Computed values

InGa₂AlP₄ (space group Cm, #8), -1% biaxial strain in the (010) plane | HSE06@PBE | calculated band-gap energy: 2.14 eV
KAlGeO₄ (space group P31c, #159), on the lattice of KAlSiO4 | PBE0@PBE | calculated minimum direct energy gap: 6.577 eV
LuCuNBr (space group P3m1, #156), on the lattice of LuCuNI | PBEsol (remark: without LO-TO splitting) | ω_max(Γ): 587 cm⁻¹
HfPtS2Se2 (space group P3m1), -1% uniaxial strain along [1-100] | GLLB-SC | calculated band-gap energy: 1.10 eV
MnB₂ (space group P6/mmm, #191) | vdW-DF-cx (remark: not the ground state) | DOS within ~0.2 eV of EF: 0.322 states/eV per atom | average band velocity magnitude at EF: 4.766 10⁵ m/s | spin polarization near the Fermi level: -0.82 % | largest on-site spin moment: 1.733 μ_B [lab value: ordered moment 2.6 μB (for Mn, 77 K)]
tetragonal BiOBr | LDA | calculated minimum direct energy gap: 2.224 eV [lab value: smallest direct gap 3.0 eV (293 K, optical absorption)]
ZnPbCl₆, 2D slab | HSE06@PBE | ionization energy: 9.00 eV
Ta3AlC2 (space group P63/mmc), -2.25% biaxial strain in the (0001) plane | PET-OMAD-S (machine-learned potential) | ΔE vs. the undeformed cell: 16.45 meV/atom | average of the two in-plane principal stresses (tension taken as positive): -9.654 GPa